The (0 1 0) surface of double perovskite strontium iron tungstate was studied in DFT-r2SCAN, where its surface energy equals 1.02 J/m2.
He in an interstitial position in monoclinic Sc4Zr2C5 (scandium zirconium carbide) [C2/m, no. 12] was studied in DFT-r2SCAN, where its binding energy of an extra helium atom to the host lattice equals -0.48 eV, its ΔV on adding one He atom equals 2.1 Å^3 and its net spin moment change of the simulation cell after inserting one helium atom equals 0.00 μB.
The (0 1 0) surface of monoclinic NaLa2SbO6 [P21/c, no. 14] was studied in DFT-r2SCAN, where its surface energy equals 1.14 J/m2.
The (0 0 1) surface of tetragonal iron rhodium (FeRh) [P4/nmm, no. 129] was studied in DFT-r2SCAN, where its work function φ equals 4.24 eV.
monoclinic HfW3Cl10 (hafnium tungsten chloride) [C2/m, no. 12] was studied in DFT-HSE06, where its calculated direct band gap equals 4.03 eV.
Within DFT-r2SCAN, monoclinic TiRe2FeAl2 intermetallic [C2/m, no. 12] is found to have a formation energy from the elements of -0.22 eV atom⁻¹.
Within DFT-HSE06, (NH4)6Tl3Mg8RuF27 [P1] is found to have a calculated Eg of 4.14 eV.
Within DFT-HSE06, rhombohedral Mg2ScSbO6 [R-3, no. 148] is found to have a calculated Eg of 5.75 eV.